{"compound": "Ag2GeO3", "space_group": "P212121", "system": "Li on Ag's site", "method": "the study of a defect (r²SCAN, against HSE06's band edges)", "defect's formation energy in mid-gap, under the growth that favours it [eV]": 0.33}
{"compound": "BaCaSi", "space_group": "Pnma", "system": "Sb at an interstitial site", "method": "the study of a defect (r²SCAN, against HSE06's band edges)", "defect's formation energy in mid-gap, under the growth that favours it [eV]": 2.25, "interstitial's formation energy in mid-gap, from its element [eV]": -0.45}
{"compound": "chalcopyrite copper aluminum ditelluride", "system": "Fe substituting for Al", "method": "the study of a defect (r²SCAN, against HSE06's band edges)", "defect's formation energy in mid-gap, under the growth that favours it [eV]": 0.07}
{"compound": "Al4TiO8", "space_group": "C2/m", "system": "Pt substituting for Al", "method": "the study of a defect (r²SCAN, against HSE06's band edges, with one trapped carrier's self-interaction removed)", "defect's formation energy in mid-gap, under the growth that favours it [eV]": 0.47}
{"compound": "ordered ZnSe0.875S0.125", "space_group": "F-43m", "system": "As substituting for Se", "method": "the study of a defect (r²SCAN, against HSE06's band edges)", "defect's formation energy in mid-gap, under the growth that favours it [eV]": 0.55, "defect's formation energy in mid-gap on its cheapest site, under the growth that favours it [eV]": 0.55}
{"compound": "AgMg2GaTe4", "space_group": "I-42m", "system": "Cl at an interstitial site", "method": "the study of a defect (r²SCAN+rVV10, against HSE06's band edges, with one trapped carrier's self-interaction removed)", "defect's formation energy in mid-gap, under the growth that favours it [eV]": 1.82, "interstitial's formation energy in mid-gap, from its element [eV]": -0.54}
{"compound": "Li2TaNbO6", "space_group": "R3", "system": "Na at an interstitial site", "method": "the study of a defect (r²SCAN, against HSE06's band edges, with one trapped carrier's self-interaction removed)", "defect's formation energy in mid-gap, under the growth that favours it [eV]": 0.62, "interstitial's formation energy in mid-gap, from its element [eV]": -0.89}
{"compound": "protoenstatite (magnesium metasilicate)", "system": "Ca at an interstitial site", "method": "the study of a defect (r²SCAN, against HSE06's band edges)", "defect's formation energy in mid-gap, under the growth that favours it [eV]": 1.99, "interstitial's formation energy in mid-gap, from its element [eV]": -1.03}